DFT results

Within PBEsol ΔSCF on r2SCAN+rVV10 geometries, a C atom (in C13H17Hf; bonded to 3 H and Hf) of the adsorbed product of the step O-H* + Hf(MeCp)2Me(OMe) → O-Hf(MeCp)2Me* + MeOH on α-cristobalite SiO2(101) with 4.9 single silanols per nm² (coverage 0.61 per nm²) (remark: not checked against measurements; the product may have lower forms) is found to have a core-level C 1s binding-energy shift (relative to C bonded to 3 H and Hf in gaseous Hf(MeCp)2Me(OMe)) of 0.56 eV.